Computed values

Compound  Space group  Functional  Result
NaCdP  P63mc  GGA-PBEsol  density 3.680 g/cm³; mean distance to the nearest neighbour 2.634 Å; lattice constant a 4.324 Å; lattice constant c 9.274 Å; mean distance from the Cd site to its 3 nearest neighbours 2.515 Å
orthorhombic GeHfO8PbSi  Imm2  GGA-PBEsol  density 7.832 g/cm³; mean distance to the nearest neighbour 1.873 Å; lattice constant a 6.510 Å; lattice constant b 6.601 Å; lattice constant c 6.063 Å; mean distance from the Pb site to its 6 nearest neighbours 2.147 Å